Calculated properties

| compound | case | functional | remark | shortest crystallographic axis length [Å] | intermediate unit-cell dimension [Å] | maximum lattice parameter [Å] | formula-unit volume [Å^3] | maximum atomic displacement from ideal positions [Å] |
|---|---|---|---|---|---|---|---|---|
| Sc/V-substituted TiO₂ with the α-PbO₂ crystal structure (1 Ti-site Sc and 1 Ti-site V per 8 f.u.) | lowest-energy configuration found, zero stress, space group P1 | r2SCAN+rVV10 | not checked against measurements; the α-PbO2-type cell's phonons weren't tested | 4.564 | 4.892 | 5.530 | 30.86 | 0.22 |
| anatase TiO2 with 1 Ta for Ti and 1 N for O in 16 formula units | lowest arrangement found, stress-free, space group Pm | r2SCAN+rVV10 | not checked against measurements | 3.776 | 3.797 | 9.568 | 34.29 | 0.08 |
| ilmenite phase of SrGeO₃ | unstressed R3̄ structure | r2SCAN+rVV10 | not checked against measurements; the ilmenite-type cell's phonons weren't tested | 5.235 | 5.235 | 16.026 | 63.39 | 0.20 |
| α-PbO₂-type TiO₂ supercell (8 formula units) containing 2 La_Ti and 2 Cl_O substitutional defects | lowest-energy configuration found, zero stress, space group P21 | r2SCAN+rVV10 | not checked against measurements; the α-PbO2-type cell is partly reconstructed; the α-PbO2-type cell's phonons weren't tested | 5.150 | 5.439 | 5.654 | 38.86 | 1.17 |
| F-doped, Ti-deficient anatase TiO₂ (4 F_O + 1 V_Ti in 16 f.u.) | lowest-energy configuration found, zero stress, space group C2 | r2SCAN+rVV10 | not checked against measurements | 3.791 | 3.791 | 9.436 | 33.90 | 0.27 |
| α-PbO₂-type TiO₂ supercell (8 formula units) containing 1 Zn_Ti and 2 F_O substitutional defects | lowest-energy configuration found, zero stress, space group P1 | r2SCAN+rVV10 | not checked against measurements; the α-PbO2-type cell's phonons weren't tested | 4.557 | 4.939 | 5.520 | 31.06 | 0.21 |
| Al-doped α-PbO₂-type TiO₂ (2 Al_Ti + 1 V_O per 12 f.u.) | lowest-energy configuration found, zero stress, space group P1 | r2SCAN+rVV10 | not checked against measurements; the α-PbO2-type cell's phonons weren't tested | 4.506 | 4.890 | 5.449 | 30.01 | 0.46 |
| (Al, Cl) co-doped anatase TiO₂ (1 Al_Ti + 1 Cl_O in 16 f.u.) | lowest-energy configuration found, zero stress, space group P1 | r2SCAN+rVV10 | not checked against measurements | 3.757 | 3.826 | 9.517 | 34.20 | 0.69 |